Calculated properties

Crystal	Functional	Remark	Largest site-resolved magnetic moment [Bohr magnetons]	Saturation magnetization [T]	Absolute DOS spin polarization at EF [%]	Energetic preference for ferromagnetism over the lowest-lying alternative ordering [meV per magnetic atom]	measured
L12 MnPd3	r2SCAN	the magnetic order is undecided	4.18	0.00	0.00	-4	MnPd3 (tetragonal, I4/mmm): ordered moment 4.1 μB (for Mn, 77 K)